{"compound": "amorphous In-Zn-O with In:Zn = 1:2", "system": "metal with a share of the trapped electrons at interstitial H (charge -1; with two electrons trapped on metals)", "method": "LAK ΔSCF on r2SCAN geometries", "remark": "not checked against measurements; a learned potential made the glass; without the cell's charged background, about 0.2 eV higher per unit of positive charge; most sites may ionize in a larger cell; most sites include a lasting rearrangement of the glass; most sites are probably less stable than at charge +1", "average In 3d binding energy shift for 32 sites occupied by In, with respect to the In average in the defect-free film [eV]": -0.39, "ΔEB(In 3d) relative to the In average in the defect-free film (minimum of 32 In sites) [eV]": -0.98, "In 3d core-level binding energy shift relative to the In average in the defect-free film (maximum over 32 sites where the atom is In) [eV]": 0.30, "average In 3d binding energy shift of the 12 In atoms coordinated by 3 O, with respect to the In average in the defect-free film [eV]": -0.30, "average In 3d binding energy shift of the 16 In atoms coordinated by 4 O, with respect to the In average in the defect-free film [eV]": -0.48, "average In 3d binding energy shift of the 4 In atoms coordinated by 5 O, with respect to the In average in the defect-free film [eV]": -0.34}
{"compound": "1L MoS2 covered by amorphous SiO2", "system": "Si atom (bonded to 3 O at 1.65 to 1.66 Å and 1 Si at 2.42 Å; 1.4 Å from the defect's centre; 3.3 Å into the amorphous SiO2 from the interface) at an O vacancy (charge 0; 2.7 Å into the amorphous SiO2 from the interface) in a stack", "method": "r2SCAN ΔSCF on HSE06+D3(BJ) geometries", "remark": "atoms' shifts narrowly missed their lab check; one small model of the interface; the frozen core made Si's shifts 12% too large in test molecules", "Si 2p chemical shift relative to the same atom in the absence of the defect [eV]": -0.73}
{"compound": "Si0.5Ge0.5(100)-(2×1):Cl with one Cl per dimer atom", "system": "surface Cl atom (bonded to Ge, and to Ga of the adsorbate; 0.2 Å above the adsorbate-free surface's top heavy atom) beside reacted GaMe3 (split into C2H6ClGa (with Cl from the slab, on Cl) and CH3 (on Ge)), areal coverage of 0.82 per square nanometer", "method": "PBEsol ΔSCF on r2SCAN+rVV10 geometries", "remark": "its lab check passed, but had no case like this; one random arrangement of the alloy; other products may be lower", "Cl 2p3/2 BE (vs. E_vac of the adsorbate-free surface, one-point calibration to experiment) [eV]": 204.70}
{"compound": "surface reaction SiH4_ads → SiH3_ads + H_ads on Mo(110) with 2.7 × 10¹⁴ cm⁻² of preadsorbed N(CH3)2", "system": "surface cell area 1.12 nm²", "method": "optB88-vdW//rev-vdW-DF2", "remark": "the same calculation in rev-vdW-DF2 missed its lab check on clean surfaces' barriers; an adsorbed state may be short-lived; it may split as it lands", "Ea from the adsorbed reactant [eV]": 0.02}
{"compound": "sapphire (Al2O3)", "system": "nitrogen-silicon pair (N(O)–Si(Al)), charge +1, spin 1/2, about C1 symmetry, nucleus: Al with 5 O at 1.82 to 1.99 Å and 1 N at 2.16 Å, 2.16 Å from the atom with the most spin", "method": "PBEsol on HSE06 geometries", "remark": "the isotropic part lacks core polarization", "a_iso(²⁷Al) [MHz]": 4.01, "²⁷Al anisotropic hyperfine constant b (A∥ = a + 2b) [MHz]": 3.26}
{"compound": "short-circuited W(110)/Hf0.5Zr0.5O2(001)/W(110) capacitor with a polar Pca2_1 film", "system": "8 cation planes thick, ordered alloy, bcc W strained to fit the film, abrupt single-domain model, polarization counted from cubic fluorite, with Ti in place of the metal of the electrode's first plane at its top interface, polarized away from the top interface, planes counted from the interface that the polarization points away from", "method": "r2SCAN+rVV10", "remark": "not checked against measurements", "mean Bader charge per cation in cation plane 1 [e]": 2.28, "mean Bader charge per cation in cation plane 2 [e]": 2.66, "mean Bader charge per cation in cation plane 3 [e]": 2.67, "mean Bader charge per cation in cation plane 4 [e]": 2.67, "mean Bader charge per cation in cation plane 5 [e]": 2.67, "mean Bader charge per cation in cation plane 6 [e]": 2.67}
{"compound": "cubic Y2O3", "space_group": "Ia-3", "system": "Ge on Y's site next to interstitial H, charge -1, spin 1/2, on the Y site with 6 O at a mean 2.28 Å, about C1 symmetry", "method": "r2SCAN on HSE06 geometries", "remark": "this charge is never the stable one", "integrated spin density summed over all Ge sites [electrons]": 0.44, "integrated spin density summed over all H sites [electrons]": 0.14, "integrated spin density summed over all O sites [electrons]": 0.30, "integrated spin density summed over all Y sites [electrons]": 0.12}
{"compound": "Ru at the Co site of the Σ5 (310) symmetric tilt grain boundary about [001] in fluorite CoSi2", "system": "solute coverage 1.12 atoms/nm²", "method": "r2SCAN + Landauer transport", "remark": "this method missed its lab check on pure metals' clean boundaries; a lower structure may exist; may not be converged", "excess specific resistance relative to the clean boundary [fΩ m²]": -0.010, "RA product [fΩ m²]": 2.35, "average electron reflection coefficient [%]": 65.1, "Landauer G/A [×10¹⁵ S/m²]": 0.2776}
{"compound": "GaN(10-10) with coadsorbed NH2 and H, one on each first-layer Ga and N atom, respectively", "system": "Cl atom (bonded to Hf; accepting an H bond from N; one of 2 alike) of intact adsorbed HfCl4, areal coverage of 1.01 per square nanometer", "method": "r2SCAN on r2SCAN+rVV10 geometries", "Cl Bader charge (ground state) [e]": -0.68, "Cl Bader charge (core-hole state, incl. hole charge) [e]": 0.04, "extra electrons in the adsorbate's Bader volumes with the core hole relative to the ground state (overestimate of charge transfer)": 0.13, "initial-state ΔBE(Cl 2p3/2) range across like atoms (max − min) [eV]": 0.12}
{"compound": "amorphous carbon-doped silicon oxide (SiCOH) with a methyl/Si molar ratio of unity (represented by Si22C22O33H66)", "system": "reaction Si-CH3 + HBr → Si-Br + CH4 of one molecule with one Si-CH3 bond, attack on Si bonded to 3 O and 1 C, cleaving one typical 1.84 Å bond to C that carries 3 H and 1 Si, at 109°, 112° and 112° to that bond", "method": "r2SCAN on r2SCAN+rVV10 geometries", "remark": "the same calculation in r2SCAN+rVV10 missed its lab check on reaction energies; the glass is a bond-switching model", "energy change on reaction (starting from the free gas and the empty glass, by-product lost to the gas phase, negative if energetically favoured) [eV]": -0.99}
{"compound": "a free-standing (001) film of 6 cation layers cut from antipolar orthorhombic (Pbca) Hf0.5Zr0.5O2", "system": "indexed on a 10.0 × 5.2 × 5.1 Å cell, Hf and Zr in alternate planes, bare, doped with 1 Ti for Hf per 53 Å² cell, dopants in the second cation layer", "method": "LDA on r2SCAN+rVV10 geometries", "remark": "the same calculation in r2SCAN+rVV10 missed its lab check; includes a lasting rearrangement of the host", "energy change on moving Ti from the slab centre to this site (negative if favourable) [eV per Ti]": -0.117}
{"compound": "monoclinic HfO2", "space_group": "P21/c", "system": "interstitial P, charge +3, no free-carrier scattering, 1e20 defects/cm³, averaged over directions", "method": "PBEsol (partly with r2SCAN force constants) + T-matrix and Boltzmann transport", "remark": "the same calculation in r2SCAN missed its lab check on dopants that give free carriers; the defect's scattering is probably a little low; the host's anharmonic force constants fit less well than usual", "lattice thermal conductivity at 300 K with defect scattering from force-constant changes only (defect mass neglected) [W m⁻¹ K⁻¹]": 9.78}
{"compound": "(101) surface of α-cristobalite SiO2 with 4.9 Q³ silanols/nm²", "system": "band of the bend of OH bonded to Hf and Si (one mode per cell) at the reacting site after the step O-Hf(NEtMe)(OH)2* + H2O → O-Hf(OH)3* + HNEtMe (earlier: Hf(NEtMe)4 binds at O-H and loses NEtMe as HNEtMe, then H2O replaces the grafted group's NEtMe with OH, releasing HNEtMe (twice)), cell area 1.6 nm²", "method": "GGA-PBEsol", "remark": "such values missed their lab check in r2SCAN+rVV10; the product may have lower forms", "harmonic wavenumber [cm⁻¹]": 955}
{"compound": "4H-SiC", "space_group": "P6_3mc", "system": "magnesium replacing silicon, 4H polytype, charge 0, C3v symmetry, local vibrational mode: the 2nd highest of 3, mostly of atoms other than the defect's Mg, 2-fold degenerate, in a phonon gap", "method": "PBEsol at r2SCAN's lattice", "remark": "its lab check passed, but had no case like this", "harmonic vibrational frequency (96-site supercell, single k-point) [cm⁻¹]": 645}
{"compound": "amorphous InGaZnO4 with a surface OH density of 6.9 nm⁻²", "system": "Si atom (in C8H23N2Si; bonded to 2 H and 2 N, and to O of the surface) of reacted SiH2(NEt2)2 (turned into C8H23N2Si (with H from the slab, on Ga and O)), areal coverage of 0.43 per square nanometer", "method": "PBEsol ΔSCF on r2SCAN+rVV10 geometries", "remark": "not checked against measurements; one small patch, and a learned potential made the glass; the surface is metastable, as it has a lower form; other products may be lower", "Si 2p3/2 core-level binding-energy shift relative to Si bonded to 2 H and 2 N in gaseous SiH2(NEt2)2 [eV]": -0.09}
{"compound": "Br-adsorbed Ru(10-10) (θ = 2.2 Br/nm², initially adsorbate-free surface)", "system": "removal of one surface atom as Ru(g), 0.92 nm² surface cell", "method": "r2SCAN+rVV10", "remark": "not checked against measurements; an upper bound; its electronic state is in doubt; r2SCAN+rVV10's magnetism here may be an artefact", "energy required for removal at the least strongly held site found, any ligands being taken from the surface [eV]": 7.95}
{"compound": "Si30C10O55H30 model of organosilicate glass (SiCOH) with a methyl-to-silicon ratio of 1:3", "system": "reaction Si-O + HBr → Si-Br + H-O of one molecule with one Si-O bond, cleavage of one 1.63 Å bond chosen for a low-lying product, between an attacked Si bonded to 3 O and 1 C and a leaving O bridging 2 Si at an angle of 151°", "method": "PBE0-D3(BJ) on r2SCAN+rVV10 geometries", "remark": "the glass is a bond-switching model", "computed Eg(Γ) before the molecule arrives [eV]": 8.00, "computed cell bandgap at the Γ point with the molecule adjacent, prior to reaction [eV]": 7.15, "computed Γ-point band gap of the cell at the transition state [eV]": 6.39, "computed supercell band gap at Γ in the product state [eV]": 7.62}
{"compound": "NH2NH adsorbed on Ir(211) already carrying 1.8 CH2CHCH2 adsorbates per square nanometre", "system": "surface cell area 1.09 nm²", "method": "RPBE//rev-vdW-DF2", "remark": "the same calculation in rev-vdW-DF2 missed its lab check on clean surfaces", "energy of formation from NH3(g) and H2(g) [eV]": 1.31, "adsorption energy relative to that on the clean surface (positive = destabilized) [eV]": 0.27}
{"compound": "amorphous phase of In-Ga-Zn-O with 5:1:6 cation stoichiometry", "system": "In atom (neighbours O at 2.08, 2.12, 2.13, 2.15 and 2.17 Å; nearest metal Zn at 3.02 Å; 4.37 Å from the defect) at an O vacancy with one H 2.4 Å away (charge 0; as H on metal; the missing O was bonded to 2 In and 2 Zn; the metals nearest to the vacant site are In at 1.8 Å, In at 2.0 Å, In at 2.5 Å, Zn at 2.5 Å and Zn at 2.8 Å)", "method": "r²SCAN", "remark": "not checked against measurements; a learned potential made the glass; it may ionize in a larger cell; this method's Ga and In couplings were 30 to 70% too small in two measured radicals; the isotropic part lacks core polarization; this form is never the stable one in HSE06", "A_iso(¹¹⁵In) [MHz]": 56.6, "smallest-magnitude eigenvalue of the In-115 hyperfine matrix [MHz]": 53.6, "intermediate-magnitude principal value of the ¹¹⁵In hyperfine tensor [MHz]": 53.8, "¹¹⁵In A-tensor principal value (largest by absolute value) [MHz]": 62.4}
{"compound": "CHCHCHCCH* → CHCHCH* + CHC* on Al-terminated NiAl(100)", "method": "r2SCAN+rVV10//rev-vdW-DF2", "remark": "the same calculation in rev-vdW-DF2 missed its lab check", "Ea from the adsorbed reactant [eV]": 1.39}
{"compound": "reaction Rh(C2H4)2(Cp)* → Rh(C2H4)(Cp)* + C2H4* on Rh(100)", "method": "r2SCAN+rVV10//rev-vdW-DF2", "remark": "the same calculation in rev-vdW-DF2 missed its lab check; an adsorbate's ring lies on the surface, and has nearly left its metal; an earlier saddle may be higher", "Ea from the adsorbed reactant [eV]": 0.01}
{"compound": "hydrogen interstitial (H_i) in amorphous In-Sn oxide with In:Sn = 1:1", "system": "charge -1 (hydroxyl), O–Sn bond lengths 2.07 and 2.10 Å, H to next O 1.59 Å", "method": "r²SCAN", "remark": "a learned potential made the glass; this method's wavenumbers just missed their lab check", "calculated harmonic O-H stretch frequency [cm⁻¹]": 2799, "d(O–H) [Å]": 1.012, "Bader charge of H [e]": 0.65}
{"compound": "amorphous Ga-Zn oxide (Ga:Zn = 1:5)", "system": "Zn atom (neighbours O at 1.92, 1.92 and 1.94 Å; H at 1.80 Å; nearest metal Ga at 2.80 Å; 1.8 Å from the defect) at an O vacancy holding one H (charge 0; as H on metal; the missing O was bonded to 1 Ga and 2 Zn; nearest metals Ga at 1.6 Å, Zn at 1.9 Å, Zn at 1.9 Å, Zn at 2.9 Å and Ga at 3.2 Å)", "method": "r²SCAN", "remark": "not checked against measurements; a learned potential made the glass; it may ionize in a larger cell; the isotropic part lacks core polarization; this form is never the stable one in HSE06", "A_iso(⁶⁷Zn) [MHz]": 46.4, "⁶⁷Zn HFC tensor principal value of least magnitude [MHz]": 41.3, "intermediate-magnitude ⁶⁷Zn A-tensor principal component [MHz]": 42.0, "principal ⁶⁷Zn hyperfine coupling constant of largest magnitude [MHz]": 55.9}
{"compound": "polar orthorhombic (Pca21) Hf0.5Zr0.5O2 with Ce on 12.5% of the cation sites", "system": "(111) film at -2% biaxial strain, one quasi-random Hf14Zr14Ce4O64 cell, lowest unconstrained path found for polarization reversal in 32 formula units", "method": "r²SCAN", "remark": "not checked against measurements", "energy barrier to polarisation reversal, ΔEb [meV per formula unit]": 16.4}
{"compound": "interstitial S in the Ti(0001) subsurface", "system": "1.9 S/nm², most stable site at depth ≤ 2.15 Å", "method": "rev-vdW-DF2", "remark": "this method missed its lab check on pure metals; magnetic, but relaxed without spin", "absorption energy (S referenced to gas-phase H2S − H2, negative = exothermic) [eV]": -2.16, "energy with respect to surface-adsorbed S [eV]": 1.30}
{"compound": "gas-phase dissociative electron attachment e⁻ + NiH(iPr-amd) → NiH + iPr-amd⁻", "system": "iPr-amd: N,N'-diisopropylacetamidinato", "method": "PBE0-D3(BJ)//ωB97X-D3(BJ)", "remark": "not checked against measurements", "reaction threshold energy from thermochemistry at 0 K [eV]": 1.24}
{"compound": "TiSi2", "space_group": "Fddd", "system": "Y on Ti's site", "method": "PBEsol on r2SCAN geometries", "remark": "not checked against measurements", "dissolution energy of Y with elemental bulk Y and Ti as reference states [eV]": 2.17}
{"compound": "amorphous SiO2 with one OH group to six Si, containing one interstitial Ag atom", "system": "in the 0 charge state, mean over the most stable site of each cell", "method": "r²SCAN", "remark": "not checked against measurements; the glass is a bond-switching model; the glass settled further in some cells", "solution energy relative to bulk Ag [eV]": 2.58, "solution energy relative to a free Ag atom [eV]": -0.29}
{"compound": "Ge–Ge scission by F⁻ in aqueous media (germanium modeled as the Ge(OH)2F–GeH3 cluster)", "system": "3 added explicit waters, c(etchant) = 1 mol/L, along the associative path", "method": "ωB97M-V/SMD//B3LYP-D4", "remark": "this method missed its lab check", "free-energy change for forming the third intermediate (cleaved bond, new group at the reaction centre) from the separated reactants at 25 °C [kJ/mol]": 111.3, "fourth transition-state free energy with respect to infinitely separated reactants (2 hydrogen transfers, 25 °C) [kJ/mol]": 122.6, "ΔGPC relative to isolated reactants (T = 25 °C) [kJ/mol]": -7.8}
{"compound": "amorphous Ga-Zn-O with Ga:Zn = 1:2", "system": "O atom (bonded to 2 Ga and 1 Zn; 3.00 Å from the defect) at an O vacancy (charge +2; the missing O was bonded to 1 Ga and 2 Zn; nearest metals Zn at 2.1 Å, Zn at 2.1 Å, Ga at 2.5 Å, Zn at 2.9 Å and Zn at 3.3 Å)", "method": "r²SCAN", "remark": "not checked against measurements; a learned potential made the glass; includes a lasting rearrangement of the glass; without the cell's charged background, about 0.2 eV higher per unit of positive charge; with the core hole its sign may differ", "initial-state ΔBE(O 1s) vs. the O mean in the defect-free film [eV]": 0.36, "change in the atom's initial-state O 1s binding energy on introducing the defect [eV]": 0.14}
{"compound": "first transition state in the aqueous cleavage of the Si-C bond of Si(OH)3-CH3 (a cluster model of a low-k organosilicate) by acid hydrolysis with H3O⁺", "system": "4 further explicit waters, etchant at 1 mol/L, dissociative path; at this point: Si-C breaks and H transfer", "method": "ωB97M-V/SMD//B3LYP-D4", "remark": "a structure keeps a stray imaginary mode", "Wiberg bond order (WBO) of the silicon–carbon bond to the leaving group": 0.44, "q_IAO(central Si) [e]": 1.92, "IAO atomic charge on the departing C atom [e]": -0.93}
{"compound": "H2O + AlCl2(SbH2)(H2O) → AlCl2(OH)(H2O) + SbH3 (in water)", "system": "1 M undissociated species in pure water, implicit solvent only", "method": "ωB97M-V/SMD//B3LYP-D4", "remark": "checked against only a few measurements", "Gibbs free energy change for the reaction at 25 °C [kJ/mol]": -84.5, "ΔrE (electronic) [kJ/mol]": -63.0}